Q: What does r2SCAN+rVV10 give for cubic MgRh2O4 (100) grown on tetragonal BaHfN2 (001)?
A: The interfacial work of separation is 2.52 J/m^2, the shortest distance across the interface is 1.91 Å and the interface dipole (ID) is 3.33 eV.

Q: What does r2SCAN+rVV10 give for P-4m2 Ga2AsP(001) [zincblende (100)] on Pnma Sr2Sn(001)?
A: The interfacial work of separation is 1.22 J/m^2, the shortest distance across the interface is 2.56 Å and the interface dipole (ID) is 1.59 eV.

Q: What does r2SCAN+rVV10 give for D03 LaMg3 (100) grown on α-W (111), fit 4?
A: The interfacial work of separation is 3.07 J/m^2, the shortest distance across the interface is 2.70 Å and the Φ(LaMg3) − Φ(W) is -0.821 eV.

Q: What does r2SCAN+rVV10 give for cubic RbF (100) grown on cubic Si (100)?
A: The interfacial work of separation is 0.415 J/m^2, the shortest distance across the interface is 2.27 Å and the interface dipole (ID) is -4.10 eV.

Task: estimate the r2SCAN+rVV10 result for hexagonal Mg (0001) grown on bct Pa (110).
Answer: interfacial work of separation 2.14 J/m^2, shortest distance across the interface 3.36 Å and Φ(Mg) − Φ(Pa) 0.210 eV

Task: estimate the r2SCAN+rVV10 result for cubic ThN (100) grown on tetragonal Ba3TiS5 (001) (remark: this method failed a lab check: work of separation).
Answer: interfacial work of separation 0.781 J/m^2

Q: What does r2SCAN+rVV10 give for cubic Ge (100) grown on rhombohedral MoS2 (0001)?
A: The interfacial work of separation is 0.426 J/m^2, the shortest distance across the interface is 2.63 Å and the interface dipole (ID) is -0.288 eV.

Task: estimate the r2SCAN+rVV10 result for tetragonal VNi3 (112) grown on monoclinic Y2GeO5 (20-1) (remark: this method failed a lab check: work of separation).
Answer: interfacial work of separation 1.88 J/m^2

Task: estimate the r2SCAN+rVV10 result for tetragonal CdGeAs2 (110) grown on cubic BaSnO3 (110).
Answer: interfacial work of separation 1.28 J/m^2, shortest distance across the interface 1.85 Å and interface dipole (ID) 0.460 eV

Q: What does r2SCAN+rVV10 give for tetragonal InGaSb2 (112) [zincblende (110)] grown on cubic HfO2 (110)?
A: The interfacial work of separation is 0.924 J/m^2, the shortest distance across the interface is 1.84 Å and the interface dipole (ID) is 1.71 eV.

Task: estimate the r2SCAN+rVV10 result for bcc Nb (110) grown on rocksaline MgMoN2 (10-10) (remark: this method failed a lab check: work of separation).
Answer: interfacial work of separation 2.41 J/m^2

Q: What does r2SCAN+rVV10 give for orthorhombic BaZnF4 (110) grown on trigonal ThCu2P2 (10-11)?
A: The interfacial work of separation is 1.01 J/m^2, the shortest distance across the interface is 2.33 Å and the interface dipole (ID) is 0.0298 eV.